First-principles data

## cubic InP(110) with a cubic RuAl(110) overlayer
r²SCAN+rVV10 results
shortest distance across the interface: 2.26 Å
interfacial dipole shift: 0.391 eV

## orthorhombic ZrO₂(100) with a hexagonal YSi₂(10-11) overlayer
r²SCAN+rVV10 results
shortest distance across the interface: 1.69 Å
interfacial dipole shift: -0.0591 eV

## cubic CaTe(100) with a cubic Cu(100) overlayer
r²SCAN+rVV10 results
shortest distance across the interface: 2.65 Å
interfacial dipole shift: 1.38 eV

## tetragonal AcOBr(001) with a cubic PrB₆(111) overlayer
r²SCAN+rVV10 results
shortest distance across the interface: 3.05 Å
interfacial dipole shift: 0.393 eV

## P63/mmc TaS2(0001) on P63/mmc InGaO3(0001)
r²SCAN+rVV10 results
shortest distance across the interface: 3.14 Å
interfacial dipole shift: -0.165 eV

## trigonal SrZn₂As₂(0001) with a hexagonal Ru₇B₃(0001) overlayer
r²SCAN+rVV10 results
shortest distance across the interface: 2.38 Å
interfacial dipole shift: 0.488 eV

## C2/m Ni3Sn4(100) on Immm Sr2PdO3(001)
r²SCAN+rVV10 results
shortest distance across the interface: 1.88 Å
interfacial dipole shift: 1.89 eV

## cubic BP(111)B with a hexagonal La(0001) overlayer
r²SCAN+rVV10 results
shortest distance across the interface: 2.98 Å
interfacial dipole shift: -1.58 eV

## orthorhombic SrCaSi(001) with a cubic Na(100) overlayer, coincidence cell 3
r²SCAN+rVV10 results
shortest distance across the interface: 2.93 Å
interfacial dipole shift: 0.582 eV

## cubic CaO(100) with a hexagonal Dy(10-11) overlayer
r²SCAN+rVV10 results
shortest distance across the interface: 2.35 Å
interfacial dipole shift: 2.85 eV

## Fm-3m Pt(111) on Pmn21 AgCd2GaS4(100)
r²SCAN+rVV10 results
shortest distance across the interface: 2.31 Å
interfacial dipole shift: 0.515 eV

## hexagonal WSe₂(0001) with a rhombohedral AlF₃(0001) overlayer, coincidence cell 2
r²SCAN+rVV10 results
shortest distance across the interface: 3.09 Å
interfacial dipole shift: -0.0644 eV

## trigonal GeO₂(01-11) with a tetragonal MoSi₂(001) overlayer, coincidence cell 2
r²SCAN+rVV10 results
shortest distance across the interface: 1.63 Å

## tetragonal InGaAs₂(100) [zincblende (110)] with a hexagonal C(0001) overlayer
r²SCAN+rVV10 results
shortest distance across the interface: 3.47 Å
interfacial dipole shift: -0.365 eV

## hexagonal CaP(10-10) with a tetragonal MoO₂(101) overlayer
r²SCAN+rVV10 results
shortest distance across the interface: 2.20 Å
interfacial dipole shift: 0.474 eV

## tetragonal Zr₃GeO₈(101) with a hexagonal WC(11-20) overlayer
r²SCAN+rVV10 results
shortest distance across the interface: 1.93 Å
interfacial dipole shift: 1.29 eV

## rhombohedral B₆P(0001) with a cubic Ag(111) overlayer
r²SCAN+rVV10 results
shortest distance across the interface: 2.19 Å
interfacial dipole shift: -0.726 eV

## trigonal BaMg₂Bi₂(0001) with a hexagonal YCu₅(0001) overlayer
r²SCAN+rVV10 results
shortest distance across the interface: 2.82 Å
interfacial dipole shift: 1.12 eV

## Im-3m Ta(100) on Pmn21 Ag3PS4(110)
r²SCAN+rVV10 results
shortest distance across the interface: 2.39 Å
interfacial dipole shift: -1.09 eV

## orthorhombic AlGaN₂(010) [wurtzite (10-10)] with a cubic Co(100) overlayer
r²SCAN+rVV10 results
shortest distance across the interface: 2.03 Å
interfacial dipole shift: -0.0264 eV

## hexagonal BaAgP(10-10) with a monoclinic ZrTe₃(001) overlayer
r²SCAN+rVV10 results
shortest distance across the interface: 2.84 Å
interfacial dipole shift: 1.18 eV

## Fm-3m Cu(100) on I-42d ZnSnP2(100)
r²SCAN+rVV10 results
shortest distance across the interface: 2.19 Å
interfacial dipole shift: -0.315 eV

## tetragonal ZnSnAs₂(100) with a cubic PrCd(100) overlayer
r²SCAN+rVV10 results
shortest distance across the interface: 2.75 Å
interfacial dipole shift: -1.04 eV

## orthorhombic BaB₂Se₆(001) with a cubic ScS(100) overlayer
r²SCAN+rVV10 results
shortest distance across the interface: 2.65 Å
interfacial dipole shift: -1.72 eV

## P63/mmc Cr2AlC(10-10) on Pmn21 AgCd2GaS4(010)
r²SCAN+rVV10 results
shortest distance across the interface: 2.37 Å
interfacial dipole shift: -0.514 eV

## trigonal SiO₂(10-11) with a cubic BaSe(100) overlayer, coincidence cell 2
r²SCAN+rVV10 results
shortest distance across the interface: 2.27 Å

## tetragonal BiOF(001) with a rhombohedral Y₂C(0001) overlayer, coincidence cell 2
r²SCAN+rVV10 results
shortest distance across the interface: 2.30 Å
interfacial dipole shift: -0.299 eV

## cubic HgF₂(100) with a rhombohedral Zr₃O(10-11) overlayer
r²SCAN+rVV10 results
shortest distance across the interface: 1.93 Å
interfacial dipole shift: -3.71 eV

## Pm-3m ZrRu(110) on I41/amd HfSiO4(101)
r²SCAN+rVV10 results
shortest distance across the interface: 2.23 Å
interfacial dipole shift: 2.06 eV

## cubic MgAl₂O₄(100) with a tetragonal Y₂BiO₂(001) overlayer
r²SCAN+rVV10 results
shortest distance across the interface: 2.13 Å

## orthorhombic Al₄CO₄(110) with a cubic Pt(111) overlayer
r²SCAN+rVV10 results
shortest distance across the interface: 2.04 Å
interfacial dipole shift: 0.194 eV

## rhombohedral Bi₂Te₃(0001) with a hexagonal VP(10-10) overlayer
r²SCAN+rVV10 results
shortest distance across the interface: 2.54 Å
interfacial dipole shift: 0.179 eV